## α-cristobalite SiO2(101) with single silanols (one OH per surface Si) at 4.9 per nm², reaction O-Zr(C5H5)(NMe2)2* + H2O + H2O → O-Zr(C5H5)(NMe2)(OH)* + HNMe2 + H2O (co-reactant's ligand exchange; following O-H* + ZrCp(NMe2)3 → O-Zr(C5H5)(NMe2)2* + HNMe2; the grafted Zr is bonded to one O of the surface), surface supercell of 1.63 nm²
ωB97M-V//r²SCAN+rVV10 with a CCSD(T) cluster correction results
remark: r2SCAN+rVV10 missed its lab check on barriers; a higher saddle may lie on the way
activation barrier (from the adsorbed state): 0.72 eV
transition-state energy (relative to the separated reactants): -0.49 eV
reverse barrier (from the adsorbed products): 0.99 eV
overall barrier (largest rise from any state to a later one, desorption included): 1.09 eV